DFT results

According to r2SCAN, an O atom (bonded to 3 Ga; 2.90 Å from the defect) at interstitial H (charge -1; as H on metal; nearest metals Ga at 1.7 Å, Zn at 1.7 Å, Zn at 2.7 Å, Ga at 3.3 Å and Ga at 3.3 Å) in non-crystalline InGaZnO4 (remark: not checked against measurements; a learned potential made the glass; usually not the lowest form at this charge; includes a lasting rearrangement of the glass; without the cell's charged background, about 0.2 eV higher per unit of positive charge; with the core hole its sign may differ) has an O 1s binding energy shift without final-state effects, relative to the O average in the defect-free film of 0.09 eV and an O 1s binding energy shift in the initial-state approximation, relative to the same atom without the defect of -0.36 eV. At the r2SCAN level, an O atom (bonded to 3 Ga; 3.05 Å from the defect) at an O vacancy with one H 2.9 Å away (charge -1; as H on metal; the missing O was bonded to 1 In and 2 Ga; the metals nearest to the vacant site are Ga at 1.4 Å, Ga at 1.6 Å, In at 2.2 Å, Ga at 2.8 Å and Ga at 3.5 Å) in amorphous In-Ga-Zn-O (In:Ga:Zn = 2:3:1) (remark: not checked against measurements; a learned potential made the glass; metals trap two of the electrons, and in HSE06 such forms are almost never as stable as charge +1; without the cell's charged background, about 0.2 eV higher per unit of positive charge; with the core hole its sign may differ) shows an O 1s binding energy shift without final-state effects, relative to the O average in the defect-free film of 0.51 eV and an O 1s binding energy shift in the initial-state approximation, relative to the same atom without the defect of -0.34 eV. According to r2SCAN, an O atom (bonded to 2 Ga and 2 Zn; 2.92 Å from the defect) at interstitial H (charge +1; as a hydroxyl; nearest metals Ga at 2.4 Å, Zn at 2.6 Å, Ga at 2.6 Å, Zn at 3.1 Å and Ga at 3.1 Å) in gallium zinc oxide (amorphous, 5 Ga per 1 Zn) (remark: not checked against measurements; a learned potential made the glass; includes a lasting rearrangement of the glass; without the cell's charged background, about 0.2 eV higher per unit of positive charge; with the core hole its sign may differ) has an O 1s binding energy shift without final-state effects, relative to the O average in the defect-free film of 0.40 eV and an O 1s binding energy shift in the initial-state approximation, relative to the same atom without the defect of 0.28 eV. According to r2SCAN, an O atom (bonded to 1 In and 2 Zn; 3.73 Å from the defect) at an O vacancy holding one H (charge +1; as H on metal; the missing O was bonded to 4 In; nearest metals In at 2.1 Å, In at 2.2 Å, In at 2.4 Å, In at 2.8 Å and Zn at 3.7 Å) in amorphous In-Zn oxide (In:Zn = 2:1) (remark: not checked against measurements; a learned potential made the glass; the structure isn't a minimum in HSE06; without the cell's charged background, about 0.2 eV higher per unit of positive charge; with the core hole its sign may differ) has an O 1s binding energy shift without final-state effects, relative to the O average in the defect-free film of -0.29 eV and an O 1s binding energy shift in the initial-state approximation, relative to the same atom without the defect of 0.00 eV. At the r2SCAN level, an O atom (bonded to 3 Ga; 3.72 Å from the defect) at interstitial H (charge -1; as a hydroxyl; nearest metals Zn at 2.3 Å, Ga at 2.3 Å, In at 2.5 Å, Ga at 2.8 Å and Ga at 3.0 Å) in amorphous In-Ga-Zn-O (In:Ga:Zn = 1:4:1) (remark: not checked against measurements; a learned potential made the glass; metals trap two of the electrons, and in HSE06 such forms are almost never as stable as charge +1; without the cell's charged background, about 0.2 eV higher per unit of positive charge; with the core hole its sign may differ) shows an O 1s binding energy shift without final-state effects, relative to the O average in the defect-free film of -0.18 eV and an O 1s binding energy shift in the initial-state approximation, relative to the same atom without the defect of 0.06 eV.